First-principles data

niobium tungsten molybdenum sulfide NbWMo₂S₈ [Pmm2, no. 25], neutral hydrogen interstitial (Hᵢ), 24-atom simulation cell; GFN1-xTB (tight binding); DOS near EF (about ±0.4 eV): 0.287 states/eV per atom